First-principles data

- reaction Al(N(CH3)2)(Cp)* → Al(N(CH3)2)* + (Cp)* on Al/Cu-terminated θ-CuAl2(101): optB88-vdW//rev-vdW-DF2 (remark: the same calculation in rev-vdW-DF2 missed its lab check) activation barrier relative to the adsorbed reactant 0.49 eV
- the reaction CH3CH(CH3)OH* → CH3CH(CH2)OH* + H* on Ru(0001) precovered with 1.3 cod per nm², 1.59 nm² cell, cod: 1,5-cyclooctadiene: rev-vdW-DF2 (remark: this method missed its lab check on clean surfaces' barriers) activation barrier relative to the adsorbed reactant 0.76 eV